Calculated properties

DFT (PBEsol) predicts that GeSe<sub>2</sub> in I-42d (-3% (110) biaxial strain) has a minimum optical phonon frequency ω<sub>min</sub> at the Γ point (imaginary modes negative) of 45.89 cm^-1, an average ε<sub>∞</sub> of 8.412 and a long-wavelength index of refraction (isotropic average) of 2.900. Measurements on unstrained GeSe2 (phase not stated) find a refractive index of 2.83 (at 589 nm, middle principal value).